First-principles data

With r2SCAN, we obtain for CoSi<sub>2</sub>(111)/wurtzite AlN(000-1) coincidence interface with Si and N terminations respectively, C on a Si site (solute replacing Si, d = 2.6 Å from the interface plane, solute density 1/1.10 nm⁻², coincidence cell 9:13, twist 13.9°, ε(AlN) = 0.7%, 0.7%) (remark: not checked against measurements; an idealized interface, with no sites tried inside the AlN; may depend strongly on the coverage) a bulk-to-segregation-site energy difference for the solute, substitutional in bulk CoSi<sub>2</sub> as reference (negative = exothermic segregation) of -0.47 eV. With r2SCAN, we obtain for Cl substituting Si at the Σ3 (112)[1-10] symmetric tilt GB in Fm3̄m fluorite CoSi<sub>2</sub> (solute swapped for a Si atom 1.0 Å from the plane of the boundary, one per 1.04 nm² of boundary area) (remark: not checked against measurements) a bulk-to-segregation-site energy difference for the solute, substitutional in bulk CoSi<sub>2</sub> as reference (negative = exothermic segregation) of -0.49 eV. Calculations on Sb substituting for Si at the coincidence interface of Si-terminated CoSi2(111) with Ti(0001) (substituting on the most open Si site, one solute atom per 0.86 nm², matched at 7:12 surface cells, rotated by 10.9°, Ti strained by -2.2% and -2.2%) with r2SCAN (remark: not checked against measurements; an idealized interface, with no sites tried inside the Ti; the partner has distorted; the host has moments that may be an artifact; the interface was relaxed in a higher electronic state) yield a bulk-to-segregation-site energy difference for the solute, substitutional in bulk CoSi<sub>2</sub> as reference (negative = exothermic segregation) of 0.06 eV.